DFT results

Within DFT-r2SCAN, monoclinic RbCsHOBr (Cm, No. 8) is found to have a shear modulus (Hill average) of 4.61 GPa, a Young's modulus (Hill average) of 12.47 GPa, a Poisson's ratio (Hill average) of 0.351, a longitudinal speed of sound in a polycrystal of 2.368 km/s, a transverse speed of sound in a polycrystal of 1.135 km/s and an elastic Debye temperature of 123.3 K.

triclinic CdZnN12 (P1, No. 1) was studied in PET-MAD-S 1.6 (machine-learned potential), where its shear modulus (Hill average) equals 7.39 GPa, its Young's modulus (Hill average) equals 19.35 GPa, its highest zone-centre vibration of the computed cell equals 2195 cm⁻¹, its Poisson's ratio (Hill average) equals 0.308, its longitudinal speed of sound in a polycrystal equals 3.148 km/s and its transverse speed of sound in a polycrystal equals 1.657 km/s.

Within DFT-HSE06, orthorhombic Ba4SbP (Cmcm, No. 63) is found to have a shear modulus (Hill average) of 12.24 GPa, a Young's modulus (Hill average) of 31.78 GPa, a highest zone-centre vibration of the computed cell of 174.9 cm⁻¹, a Poisson's ratio (Hill average) of 0.298, a longitudinal speed of sound in a polycrystal of 2.955 km/s and a transverse speed of sound in a polycrystal of 1.584 km/s.

Within DFT-PBEsol, monoclinic Rb4Fr2IBr5 (C2/m, No. 12) is found to have a shear modulus (Hill average) of 5.98 GPa, a Young's modulus (Hill average) of 15.48 GPa, a highest zone-centre vibration of the computed cell of 103.4 cm⁻¹, an energy of mixing from FrRb2Br3 and FrRb2I3 in the P-3m1 structure of 3.073 meV/atom, a Poisson's ratio (Hill average) of 0.294 and a longitudinal speed of sound in a polycrystal of 2.239 km/s.

cubic In4Co (Pm-3m, No. 221) was studied in PET-OMat-S (machine-learned potential), where its shear modulus (Hill average) equals 21.20 GPa, its Young's modulus (Hill average) equals 56.01 GPa, its elastic constant C11 equals 128.6 GPa, its elastic constant C12 equals 13.85 GPa, its elastic constant C44 equals 9.24 GPa and its Poisson's ratio (Hill average) equals 0.321.

Within SevenNet-0 (machine-learned potential), monoclinic IrW7 (C2/m, No. 12) is found to have a shear modulus (Hill average) of 39.92 GPa, a Young's modulus (Hill average) of 115.0 GPa, a Poisson's ratio (Hill average) of 0.440, a longitudinal speed of sound in a polycrystal of 4.421 km/s, a transverse speed of sound in a polycrystal of 1.443 km/s and an elastic Debye temperature of 194.0 K.

Within DFT-PBEsol, MgLa2SiO6 (R-3) (remark: doubtful: two programs disagree under PBEsol) is found to have a shear modulus (Hill average) of 68.39 GPa, a Young's modulus (Hill average) of 181.7 GPa, an elastic constant C11 of 263.1 GPa, an elastic constant C12 of 154.0 GPa, a Poisson's ratio (Hill average) of 0.328 and a longitudinal speed of sound in a polycrystal of 6.429 km/s.

Ag2Au4In (Cm) was studied in PET-OMAD-S (machine-learned potential), where its shear modulus (Hill average) equals 26.30 GPa, its Young's modulus (Hill average) equals 73.85 GPa, its highest zone-centre vibration of the computed cell equals 142.6 cm⁻¹, its energy of mixing from Ag6In and Au6In in the C2/m structure equals -35.96 meV/atom, its Poisson's ratio (Hill average) equals 0.404 and its longitudinal speed of sound in a polycrystal equals 3.269 km/s.